Computed values

cadmium mercury telluride (CdHgTe2) (P-6m2), initial structure: P-6m2 by PBE+D3(BJ) (remark: doubtful: it relaxed to a cell whose proportions differ from the given one's by over 8%) => theoretical band-gap energy 0.00 eV